Calculated properties

crystal, case, theory, remark, initial-state part of the Ge 2p shift (relative to Ge on Si's site at charge 0) [eV]
Si, "Ge_Si-Te_Si associate, charge 0, atom: Ge with 3 Si at 2.36 to 2.37 Å and 1 Te at 2.76 Å, part of the defect", r2SCAN ΔSCF, such values missed their lab check; one k-point can split like atoms by about 0.3 eV, 0.43